SevenNet-0 (machine-learned potential) gives rhombohedral cesium lutetium scandium sulfide Cs2LuScS4 (space group #166) (remark: without LO-TO splitting) a highest optical phonon frequency at Γ of 299 1/cm.
In the lab, MgSnO3 (phase not stated) shows a static permittivity of 33 (ceramic, 293 K, at 1 MHz). PBEsol predicts that rhombohedral magnesium tin oxide MgSnO3 (space group #155) has an ε_s of 10.6.
WC predicts that PdCu (space group R-3m) (remark: doubtful: it includes the strain energy of another functional's geometry) has an energy relative to the CsCl-type phase of 33.22 meV per atom.
PBEsol predicts that rhombohedral Nb-Ru-Zn compound Nb3Ru4Zn (space group #166) has a calculated VBM–CBM gap of 0.00 eV.
PET-OMat-S (machine-learned potential) predicts that tetragonal Ir-Cu-Al compound Ir2Cu2Al3 (space group #107) has a bulk modulus of 169 GPa.
r2SCAN+D3(BJ) gives trigonal ZrP2O6H2 (space group #164) (-1.6% biaxial strain in the (0001) plane) a calculated VBM–CBM gap of 5.09 eV.
Experimentally, MgGa (I41/a) has a formation enthalpy of -26 kJ/mol (referred to solid Mg and solid Ga). TPSS predicts that MgGa (space group C2/m) (remark: doubtful: it includes the strain energy of another functional's geometry) has an E_form of -0.14 eV per atom.
r2SCAN gives Sc2Hf5ZrN8 (space group I4/mmm) (-3% biaxial strain in the (110) plane) an electronic density of states near the Fermi level (within about 0.4 eV) of 0.263 states/eV per atom, a strain energy E_s of 47.66 meV per atom and a direction-averaged in-plane stress σ_ip (positive for tension) of -23.48 GPa.